Q: What does PBEsol ΔSCF on r²SCAN+rVV10 geometries give for a surface Mo atom (bonded to 10 Mo, and to Co of the adsorbate; 0.1 Å above the adsorbate-free surface's top heavy atom) beside the adsorbed product of the step CoCp(CO)2 → Co(C5H5)(CO)* + CO* on clean Mo(110) surface (coverage 0.89 per nm²) (remark: its lab check passed, but had no case like this; the product may have lower forms)?
A: The Mo 3d5/2 core-electron binding energy (CEBE) from EF on a scale anchored to one measured line is 227.88 eV and the ΔEB(Mo 3d5/2) relative to the substrate line is -0.02 eV.